First-principles data

We ran HSEsol on AgY3Zn2 in P4/mmm, tetragonal and found that its volume is 22.6 Å³/atom.

When SbSCl in C2/m is calculated with r2SCAN+D3(BJ), the volume is 25.5 Å³/atom.

We ran r2SCAN on Co4HfNbSi4 in Cmmm, orthorhombic and found that its volume is 12.8 Å³/atom.

When K3PS3 in R3m, rhombohedral is calculated with SevenNet-l3i5 (machine-learned potential), the volume is 29.9 Å³/atom.